Simulation summary

Zn/O co-doped Al0.75Sc0.25N (2.08% Zn on metal sites, 2.08% O on anion sites) constrained to the flat-layered hexagonal geometry, zero external stress, random alloy modelled by one Al35Sc12ZnN47O SQS by HSE06 on r2SCAN+rVV10 geometries (remark: this method missed its lab check) → calculated band gap E_g (counting any defect levels) 3.07 eV
SiCl3OH adsorbed on Si-terminated tetragonal WSi2(112) by detailed balance with unit sticking on rev-vdW-DF2 (remark: this method missed its lab check on binding energies) → desorption rate constant at 200 °C, log10(k/s⁻¹) 11.7, desorption rate constant at 300 °C, log10(k/s⁻¹) 12.6, desorption rate constant at 400 °C, log10(k/s⁻¹) 13.1
Al [Fm-3m], under a constant hydrostatic pressure of 4 GPa, in tension along [111], other stresses relaxed, stress and strain counted from the hydrostatic state by r²SCAN (remark: past the first instability in r2SCAN) → separation of the neighboring aluminum atoms pulled apart most under tensile loading to 17.5% strain 3.094 Å, separation of the neighboring aluminum atoms pulled apart most under tensile loading to 20% strain 3.141 Å, separation of the neighboring aluminum atoms pulled apart most under tensile loading to 22.5% strain 3.189 Å, separation of the neighboring aluminum atoms pulled apart most under tensile loading to 25% strain 3.237 Å, separation of the neighboring aluminum atoms pulled apart most under tensile loading to 27.5% strain 3.286 Å, separation of the neighboring aluminum atoms pulled apart most under tensile loading to 30% strain 3.335 Å
α-cristobalite SiO2(101) with single silanols (one OH per surface Si) at 4.9 per nm², reaction O-SiH2(NEt2)* → O-SiH2(NHEt)* + CH2=CH2 (alkene elimination; following O-H* + SiH2(NEt2)2 → O-SiH2(NEt2)* + HNEt2; the grafted Si is bonded to one O of the surface), 1.63 nm² surface cell by transition-state theory on ωB97M-V//r2SCAN+rVV10 with a CCSD(T) cluster correction (remark: not checked against measurements) → log10(k/s⁻¹) at 100 °C -17.1, log10(k/s⁻¹) at 200 °C -10.8, log10(k/s⁻¹) at 300 °C -6.6, log10(k/s⁻¹) at 400 °C -3.7
reaction in water in which HO2⁻ oxidizes the Ge-H bond of Ge(SiH3)F2-H (a molecular model of SiGe), 1 M etchant, +3 explicit H2O, multi-step oxidation by ωB97M-V/SMD//B3LYP-D4 (remark: this method missed its lab check; no saddle was found, so a constrained structure stands in for it) → E_el(TS1, Ge-O formation) − E_el(separated reactants) -31.9 kJ mol⁻¹
interstitial H in amorphous InGaZnO4 of low density (5.53 g/cm³), 168-atom sample no. 7 by HSE06 + transition-state theory with r2SCAN prefactors (remark: a learned potential made the glass; the activation energy is too high, to judge by measurements) → activation energy for defect diffusion (charge +1, 100–400 °C) 1.16 eV, base-10 logarithm of the diffusivity prefactor D_0 in cm²/s in the +1 charge state, 100–400 °C -1.3
Ti(OEt)4 adsorbed on bare C54-TiSi2(001), coverage 0.64 per nm², intact by r2SCAN+rVV10 (remark: the thin slab distorts; the surface is metastable, as it has a lower form) → energy cost of deforming the surface to its adsorbed geometry 0.43 eV, distortion energy of the adsorbate, E_dist,ads 2.76 eV, E_int between the deformed adsorbate and surface -7.15 eV, non-local van der Waals contribution to the adsorption energy -0.98 eV
bare Ru(0001), tetraisopropoxohafnium adsorbed, 1.57 nm² cell, gas at 10 Pa by transition-state theory on rev-vdW-DF2//r2SCAN+rVV10 (remark: this method missed its lab check on desorption) → log10 of the equilibrium fractional coverage by the intact molecule at 250 °C, ignoring reactions 0.0
WF6 adsorbed on bare β-Ga2O3(010), coverage 0.73 per nm², intact by r2SCAN+rVV10 (remark: the surface is metastable, as it has a lower form; at best metastable, as a reacted form is lower in r2SCAN+rVV10; a bond of the surface opens) → shortest bond length between an F atom of the adsorbate and an Ga atom of the surface 1.85 Å, shortest bond length between an W atom of the adsorbate and an O atom of the surface 1.77 Å, largest change in tungsten-fluorine bond length on adsorption 0.294 Å
monoclinic ZrO2, Zr_i, charge +4, atom: Zr with 7 O at 2.08 to 2.22 Å, 3.3 Å from the defect by PBEsol ΔSCF on r2SCAN geometries (remark: such values missed their lab check, which had only other elements) → Zr 3d core-level binding energy shift from the defect-free crystal 0.79 eV
Al2Pd [Fm-3m], single-crystalline, specularity parameter p = 0, average over crystal orientations by RPBE + a Boltzmann size-effect model (remark: not checked against measurements; its bulk resistivity comes from a calculation that missed its lab check) → ρ_film (5 nm, 295 K) 14.3 μΩ-cm, ρ_film (10 nm, 295 K) 10.6 μΩ-cm, ρ_film (20 nm, 295 K) 8.63 μΩ-cm, ρ_film (50 nm, 295 K) 7.45 μΩ-cm
W(CH3)Cl4 adsorbed on W(110) by RPBE//rev-vdW-DF2 (remark: the same calculation in rev-vdW-DF2 missed its lab check) → formation energy relative to W(s), CH4(g), HCl(g) and H2(g) -2.68 eV
missing oxygen atom in amorphous In-Ga-Zn oxide with In, Ga and Zn in the atomic ratio 3:2:1, structure 6, 174 atoms per cell by r²SCAN (remark: a learned potential made the glass; not checked against measurements; the RPA puts such levels lower in energy) → depth of the thermodynamic transition level ε(+2/0) below the CBM, using the most stable site for each charge -0.51 eV
gaseous SiEt(NMe2), name: (dimethylamido)(ethyl)silicon by ωB97M-V//ωB97X-D3(BJ) → spin multiplicity of the lowest electronic state 1
reaction SiCl2SiCl3* → SiCl3* + SiCl2* on Si-terminated PtSi(011) (axes b < a < c) by harmonic transition-state theory on optB88-vdW//rev-vdW-DF2 (remark: the same calculation in rev-vdW-DF2 missed its lab check on barriers; the saddle is mainly another motion than the bond's breaking; further bonds break past the saddle) → log₁₀ of the forward rate constant k_f (s⁻¹) at 200 °C 4.5, log₁₀ of the forward rate constant k_f (s⁻¹) at 300 °C 5.9, log₁₀ of the forward rate constant k_f (s⁻¹) at 400 °C 6.9, log₁₀(k_−1/s⁻¹), reverse step, per site with θ = 1 for each reacting adsorbate, T = 300 °C 1.7
the gas-phase dissociative ionization e⁻ + EtCOOH → C2H5⁺ + HOCO + 2 e⁻, parent molecule: propionic acid by ωB97M-V//ωB97X-D3(BJ) → 0 K thermochemical threshold energy 12.04 eV
AlI2* → AlI* + I* on Al/Ir-terminated IrAl(110) by harmonic transition-state theory on rev-vdW-DF2 (remark: this method missed its lab check on barriers; DFT didn't follow the whole path) → log₁₀ of the forward rate constant k_f (s⁻¹) at 200 °C 10.6, log₁₀ of the forward rate constant k_f (s⁻¹) at 300 °C 10.9, log₁₀ of the forward rate constant k_f (s⁻¹) at 400 °C 11.1, log₁₀(k_−1/s⁻¹), reverse step, per site with θ = 1 for each reacting adsorbate, T = 300 °C 6.7
OH⁻-induced Si–Si bond breaking in SiH(OSiH3)2–SiH3 in water (cluster model for native silicon oxide), with 3 extra explicit water molecules and 1 M etchant, via an associative route by B3LYP-D4/C-PCM (remark: this method missed its lab check; rough, as its top isn't a saddle) → Gibbs free energy at 25 °C of the upper point relative to the lower point (points taken from the ωB97M-V barrier) 37.8 kJ mol⁻¹
aniline adsorbed on β-Si3N4(0001) with 6.0 NH2 and 6.0 NH per nm², intact molecule, surface coverage 0.67 nm^-2 by ωB97M-V//r2SCAN+rVV10 (remark: not checked against measurements) → adsorption energy E_ads (negative = exothermic) -0.67 eV
near-interface Ga dangling bond with three N back-bonds at Si3N4 on both polar faces of GaN, 0.6 Å into the GaN from interface 1, the Ga face, (0001), of GaN against Si3N4, total charge +1, reaction: Ga-H + H on an anion → bare Ga + H2 by r²SCAN (remark: one path at one site in one model; only H's modes are counted; not checked against measurements) → zero-point energy of the transition state minus that of the reactant state, with hydrogen -0.130 eV, ZPE correction to E_a,fwd with D in place of H -0.092 eV, ΔE_ZPE,rev (H) -0.017 eV, change in reverse barrier height due to zero-point energy, D case -0.012 eV, ΔZPE of reaction for H -0.114 eV, reaction-energy shift from zero-point motion for ²H -0.080 eV
isolated neutral Co–Ta atom pair, lowest electronic state found, relative to the separated-atom limit by scalar-relativistic CCSD(T) (remark: not checked against measurements; lacks spin-orbit coupling, which matters here) → energy relative to the separated atoms at R = 1.6 Å 1.656 eV
gas-phase reaction SeMe(vinyl) → SeMe + vinyl by a collision-limit estimate on ωB97M-V//PBE0-D3(BJ) (remark: not checked against measurements) → log10 k_∞ (s⁻¹), upper bound, 200 °C -14.6, log10 k_∞ (s⁻¹), upper bound, 300 °C -8.8, log10 k_∞ (s⁻¹), upper bound, 400 °C -4.8
SiC [P63mc], (10-10) inversion domain boundary with the IDB* structure by PBEsol on r2SCAN geometries (remark: not checked against measurements) → planar fault energy 478 mJ/m²
Si0.5Ge0.5(100)-(2×1) with H-capped dimers (one H per dimer atom) and adsorbed CF2, intact molecule, surface coverage 0.82 nm^-2 by r2SCAN+rVV10 (remark: one random arrangement of the alloy; at best metastable, as a reacted form is lower in r2SCAN+rVV10) → minimum non-bonding separation of adsorbate C from surface Ge 3.40 Å, largest change in carbon-fluorine bond length on adsorption -0.001 Å
second transition state in the aqueous cleavage of the Si-F bond of SiH3-F by acid hydrolysis with H3O⁺, 3 further explicit waters, etchant at 1 mol/L, associative path; at this point: Si-F breaks and H transfer by B3LYP-D4/C-PCM → length of the Si–F bond to the leaving group 2.116 Å, imaginary frequency magnitude 167 cm⁻¹
GaN(10-10) with each surface Ga terminated by one F and each surface N by one H, etch step *NH + HF(g) → F (on 1 Ga) + *NH-H (HF splitting its H-F bond), 0.99 nm² surface cell by r2SCAN+rVV10 → change Δp in the outward component of the cell's electric dipole moment from the starting surface to the final state with products adsorbed -0.14 e Å
MoP [P-6m2], freestanding 1.12-nm-thick (10-10)-oriented thin film, thickness: 8 atomic layers, non-equivalent faces, top termination: P, top-side adsorbate: Cl (ordered, 9.7 atoms/nm²), T = 300 K, J ∥ [1-210] by r²SCAN (remark: not checked against measurements; the adsorbed atoms are so close that they probably repel and overlap) → ballistic-limit G/W 7.54 G₀/nm, specific ballistic conductance G_b/A 0.521 ×10¹⁵ S/m², ballistic conductance per area normalized to the bulk value 0.869, bulk-normalized conductivity (CRTA, same τ as bulk) 0.593, ballistic conductance relative to the clean film along the same crystal direction 0.941
interstitial O2 in amorphous In-Ga-O (In:Ga = 3:1), relative to gas-phase O2 with the Fermi level at the bottom of the conduction band, in the configuration beside a void that for defect charge 0 is triplet O2, one oxygen atom bonded to indium at 2.64 Å and the other to no metal by HSE06 (relaxed in HSE06) (remark: a learned potential made the glass; not checked against measurements, and a related check on crystals missed; without dispersion; one site in one model) → formation energy at charge 0 1.71 eV, formation energy at charge -1 1.15 eV, formation energy at charge -2 0.96 eV
Si, B_i, total magnetic moment 0 μB for q = +1 and 1 μB for q = 0 by HISS (remark: one charge is never the lowest (negative U); this method missed its lab check) → donor level (1+/0) above E_v 1.10 eV, donor level (1+/0) below E_c 0.32 eV; vs experiment: Si (Fd-3m): defect level below the conduction band 0.13 eV (single crystal, for B, donor, (0/+), interstitial boron, negative-U centre, electron-irradiated, DLTS and ESR), defect level below the conduction band 0.12 eV (single crystal, for B, donor (0/+), interstitial B, electron-irradiated, approximate, EPR signal decay)
TiAlN2 [I41/amd], Zn migration by the vacancy mechanism, an ordered alloy, on N's site, paired with a vacancy of N by RPBE on r2SCAN geometries (remark: not checked against measurements) → vacancy–solute binding energy, positive for attraction 0.89 eV
V_In near the a-HfO2/a-In3GaZn2O8 interface, a-In3GaZn2O8 side of interface 1, d = 3.2 Å by HISS (remark: one site in one model; shallow levels aren't counted; includes a wider rearrangement of the stack; a broken-symmetry spin state) → thermodynamically stable charge state with E_F at the valence band maximum of amorphous In3GaZn2O8 2 e, stable defect charge for the Fermi level at the bottom of the conduction band of amorphous In3GaZn2O8 -3 e
the aqueous reaction HF + H11N5Si3 (SMILES N[Si]1(N)N[SiH2]N[SiH2]N1) → SiF(NH2)2(NHSiH2NHSiH2NH2), undissociated molecules at 1 mol/L in pure water, no explicit solvent by r2SCAN-D4/SMD//B3LYP-D4 (remark: checked against only a few measurements; the continuum hydrates HF too weakly) → change in Gibbs energy on reaction at 25 °C -74.3 kJ mol⁻¹